First-principles data

Q: What does r2SCAN give for the point defect v_N⁰ (site 5 of 5) in Al6N5P (P3m1) (36-atom supercell)?
A: The D(E) averaged from about 0.4 eV below to about 0.4 eV above EF is 0.142 states/eV per atom.

Q: What does LDA give for C3Ti4 (R-3m)?
A: The D(E) averaged from about 0.4 eV below to about 0.4 eV above EF is 0.634 states/eV per atom.

Q: What does PBE give for Al5As6Ga (C2/m)?
A: The D(E) averaged from about 0.4 eV below to about 0.4 eV above EF is 0.284 states/eV per atom.

Q: What does LDA give for HfN3TiZr (P3m1)?
A: The D(E) averaged from about 0.4 eV below to about 0.4 eV above EF is 0.348 states/eV per atom.

Q: What does LDA give for Co3Ni3S4Sn4 (Cm)?
A: The D(E) averaged from about 0.4 eV below to about 0.4 eV above EF is 0.638 states/eV per atom.

Task: estimate the r2SCAN result for NbRu5TaTi3 (Pm).
Answer: D(E) averaged from about 0.4 eV below to about 0.4 eV above EF 0.803 states/eV per atom and alloy formation enthalpy from the P2/m parent compounds Ti3Nb2Ru5 and Ti3Ta2Ru5 -0.298 meV per atom

Task: estimate the optB88-vdW result for the point defect Al_Sn in Au2SnTe4Zn (I-42m) (1 of 4 replaced).
Answer: D(E) averaged from about 0.4 eV below to about 0.4 eV above EF 0.261 states/eV per atom

Task: estimate the r2SCAN result for Hf5N6Zr (P31m).
Answer: D(E) averaged from about 0.4 eV below to about 0.4 eV above EF 0.235 states/eV per atom